First-principles data

Ti on Zr's site next to Y on Zr's site in monoclinic ZrO2 (P21/c) (charge 0, spin 1/2, about C1 symmetry, nucleus: Ti with 6 O at 1.85 to 2.14 Å, part of the defect, 2.85 Å from the atom with the most spin) was studied in HSE06 (remark: transition-metal guests' couplings missed their lab check; a lower, rearranged state exists), where its smallest-magnitude principal value of the ⁴⁷Ti hyperfine tensor equals 0.98 MHz, its ⁴⁷Ti principal hyperfine coupling constant (intermediate in magnitude) equals 1.06 MHz, its ⁴⁷Ti principal hyperfine coupling constant (largest in magnitude) equals 1.22 MHz and its core correction A$_{1c}$ to the isotropic ⁴⁷Ti HFCC equals -0.98 MHz.

Within HSE06, Ti on Si's site next to interstitial O in 4H-SiC (P63mc) (4H polytype, charge -1, spin 1/2, on the quasi-cubic site of Si, about Cs symmetry, nucleus: Ti with 1 O at 1.95 Å and 4 C at 2.03 to 2.08 Å, part of the defect and with the most spin) (remark: transition-metal guests' couplings missed their lab check; this charge is never the stable one; sensitive to the k-mesh; much of the isotropic part may be the PAW potential's error; rough, as it's sensitive to the k-mesh; the orbital term is left out, and may be large) is found to have a smallest-magnitude principal value of the ⁴⁷Ti hyperfine tensor of -14.9 MHz, a ⁴⁷Ti principal hyperfine coupling constant (intermediate in magnitude) of 15.4 MHz, a ⁴⁷Ti principal hyperfine coupling constant (largest in magnitude) of 17.9 MHz and a core correction A$_{1c}$ to the isotropic ⁴⁷Ti HFCC of 24.4 MHz.

Mg on Ti's site next to interstitial H in rutile TiO2 (P42/mnm) (charge 0, spin 1/2, about C1 symmetry, nucleus: Ti with 6 O at 1.84 to 2.09 Å, 2.09 Å from the atom with the most spin) was studied in HSE06 (remark: this charge is never the stable one), where its smallest-magnitude principal value of the ⁴⁷Ti hyperfine tensor equals 3.15 MHz, its ⁴⁷Ti principal hyperfine coupling constant (intermediate in magnitude) equals 3.52 MHz, its ⁴⁷Ti principal hyperfine coupling constant (largest in magnitude) equals 3.82 MHz and its core correction A$_{1c}$ to the isotropic ⁴⁷Ti HFCC equals -0.95 MHz.

Within HSE06, Zn at the Ti position in tetragonal SrTiO$_3$ (charge -1, spin 1/2, about C1 symmetry, nucleus: Ti with 6 O at 1.86 to 2.04 Å, 1.96 Å from the atom with the most spin) (remark: this charge is never the stable one; some of the distortion may be the host's own) is found to have a smallest-magnitude principal value of the ⁴⁷Ti hyperfine tensor of 4.07 MHz, a ⁴⁷Ti principal hyperfine coupling constant (intermediate in magnitude) of 4.31 MHz, a ⁴⁷Ti principal hyperfine coupling constant (largest in magnitude) of 4.83 MHz and a core correction A$_{1c}$ to the isotropic ⁴⁷Ti HFCC of -1.83 MHz.